First-principles data

r2SCAN+SOC gives Ag_Pt in Ca3PtSr (space group Pm-3m, cubic) (x_Ag = 25%) a DOS within ~0.4 eV of EF of 0.731 states/eV per atom.

rMS-RPBEl predicts that neutral Nb_Zr (site 1 of 2) in HfN4NbZr2 (space group I-4m2, tetragonal) (32-atom host supercell) has a DOS within ~0.4 eV of EF of 0.384 states/eV per atom.

HSE03 gives O_C (site 1 of 2) in C2N3Nb4W (space group P3m1, trigonal) (substituted fraction x = 1/8) a DOS within ~0.4 eV of EF of 0.218 states/eV per atom.

BEEF-vdW predicts that Hf4Pd3Rh (space group Pm, monoclinic) has a DOS within ~0.4 eV of EF of 0.805 states/eV per atom.

DFT-HSE06 predicts that Li_Sn in D019 SnTi3 (space group P6_3/mmc, hexagonal) (substituted fraction x = 1/6) has a DOS within ~0.4 eV of EF of 0.665 states/eV per atom.

LAK gives hexagonal BRh a DOS within ~0.4 eV of EF of 0.120 states/eV per atom.

DFT-PBEsol gives a neutral Mg-on-Hf antisite in MgHfAl2 (space group P4/mmm) (32-atom cell) a DOS within ~0.4 eV of EF of 0.355 states/eV per atom.

DFT-PBEsol predicts that Ca2Rh3NiGa4 (space group P-4m2) has a DOS within ~0.4 eV of EF of 0.395 states/eV per atom.

HISS predicts that neutral Va_Sn (10-fold site) in Sn4Ti6Zr (space group R-3m, rhombohedral) (33-atom host supercell) has a DOS within ~0.4 eV of EF of 0.626 states/eV per atom.

DFT-PBEsol gives neutral Va_Pd (next to 8 Mg and 6 Pd) in Mg2Pd3Sc (space group P4/mmm, tetragonal) (48-atom host supercell) a DOS within ~0.4 eV of EF of 0.432 states/eV per atom.

DFT-r2SCAN gives Sc_Pd (site 1 of 2) in D022 NbPd3 (substituted fraction x = 1/27) a DOS within ~0.4 eV of EF of 0.537 states/eV per atom.

mBEEF predicts that Pt_Rh in InRh2U2 (space group P4/mbm, tetragonal) (x_Pt = 25%) has a DOS within ~0.4 eV of EF of 2.001 states/eV per atom, an electron spin polarization in an energy window around EF of 63.47 %, a total magnetization of the cell of 7.854 Bohr magnetons and a maximum site-projected spin moment of 2.037 Bohr magnetons.